* CsK2BiF6 (space group R3), at 1.5 GPa: CAM-B3LYP calculated energy band gap 9.21 eV
* CuAu-ordered GaAlAs2 (space group P-4m2): DFT (LDA) E_f -0.39 eV/atom